First-principles data

Crystal & Case & Method & Remark & Result \\
\hline
substitutional Bi on the Si site at the Ti₅Si₃(10-11)/Si(001) interface & areal density 1.69 × 10¹⁴ cm⁻² & r2SCAN & another sort of site lies lower; the contact is strongly strained; a lone dopant may differ; an idealized interface; this method failed its lab check & ΔE vs. main interface site (Si site, Si interior) 0.79 eV; substitutional impurity energy in the seventh atomic plane of silicon, referenced to the principal interface site 0.73 eV; energy for Si-site substitution in the third atomic layer of Si with respect to the main interfacial site 0.00 eV; energy change on moving the impurity from the main interface site to a substitutional site in the second atomic layer of Si 0.23 eV; total energy with the impurity replacing Si in the first atomic layer of Si minus that with it at the main interface site 0.13 eV; substitutional impurity energy on the silicon site in the second atomic plane of Ti₅Si₃, referenced to the principal interface site 0.39 eV \\
F as an interstitial at the interface of GaAs on Ge(001) & 1.55×10¹⁴ per cm² & r2SCAN & - & energy of an interstitial in bulk Ge relative to the main interface site 0.53 eV; energy of an interstitial at the interface relative to the main interface site 0.00 eV; energy of an interstitial in bulk GaAs relative to the main interface site 0.27 eV \\
Pt/GaAs junction, Pt(001) on GaAs(001), with Sb_As at the interface & areal density 1.56 × 10¹⁴ cm⁻² & r2SCAN & an idealized interface; this method failed its lab check on Si and Ge & energy at the As site in bulk GaAs relative to the main interface site 0.33 eV; relative energy when substituting for As in the 8th GaAs atomic layer (main interface site = 0) 0.33 eV; energy difference ΔE when replacing As in the fourth GaAs atomic layer, measured from the main interface site 0.29 eV; substitutional impurity energy on the arsenic site in the second atomic plane of GaAs, referenced to the principal interface site 0.00 eV \\
S-on-As or S-on-P substitutional defect at the interface of In₀.₅Ga₀.₅P on (001) GaAs & areal density 1.56 × 10¹⁴ cm⁻² & HSE06 & - & energy at the As site in bulk GaAs relative to the main interface site 0.18 eV; energy of the As-site substitutional defect in the first atomic layer on the GaAs side, relative to the primary interface site 0.08 eV; substitutional impurity energy on the phosphorus site in the second atomic plane of In₀.₅Ga₀.₅P, referenced to the principal interface site 0.00 eV; energy at the P site in bulk In₀.₅Ga₀.₅P relative to the main interface site -0.01 eV \\
Mg_Ga substitutional defect at the HfN(111)/GaN(0001) heterointerface & areal density 2.85 × 10¹⁴ cm⁻² & HSE06 & another sort of site lies lower; a lone dopant may differ; an idealized interface; the same calculation in r2SCAN failed its lab check on Si and Ge & energy at the Ga site in bulk GaN relative to the main interface site 1.60 eV; E_rel (replacing Ga, GaN atomic layer 3, ref. main interface site) 0.61 eV; energy of the Ga-site substitutional defect in the first atomic layer on the GaN side, relative to the primary interface site 0.00 eV; substitutional impurity energy on the hafnium site in the second atomic plane of HfN, referenced to the principal interface site -0.85 eV \\
Bi replacing Ge or Si at the interface between Si₀.₇₅Ge₀.₂₅ and the Si(001) substrate & areal density 1.69 × 10¹⁴ cm⁻² & HSE06 & the alloy is an ordered stand-in & ΔE vs. main interface site (Si site, Si interior) 0.04 eV; energy change on moving the impurity from the main interface site to a substitutional site in the second atomic layer of Si 0.02 eV; substitutional impurity energy on the germanium site in the second atomic plane of Si₀.₇₅Ge₀.₂₅, referenced to the principal interface site 0.00 eV; energy at the Ge site in bulk Si₀.₇₅Ge₀.₂₅ relative to the main interface site 0.00 eV \\
Se in place of As at the interface of Pt(001) on GaAs(001) & 1.56×10¹⁴ per cm² & HSE06 & a lone dopant may differ; an idealized interface; the same calculation in r2SCAN failed its lab check on Si and Ge & energy at the As site in bulk GaAs relative to the main interface site 1.30 eV; energy difference ΔE when replacing As in the fourth GaAs atomic layer, measured from the main interface site 0.37 eV; substitutional impurity energy on the arsenic site in the second atomic plane of GaAs, referenced to the principal interface site 0.00 eV \\
Zr dopant on the interfacial Ni site of the NiSi(010)/Si(001) contact & areal density 1.69 × 10¹⁴ cm⁻² & HSE06 & another sort of site lies lower; a nearly equal site gives another shift; this method puts another site lower; a lone dopant may differ; an idealized interface; the same calculation in r2SCAN failed its lab check & substitutional impurity energy on the nickel site in the second atomic plane of NiSi, referenced to the principal interface site -0.19 eV; E_rel (replacing Ni, NiSi atomic layer 3, ref. main interface site) 0.00 eV; E_rel (replacing Si, NiSi atomic layer 3, ref. main interface site) -0.56 eV; energy at the Ni site in bulk NiSi relative to the main interface site 1.51 eV \\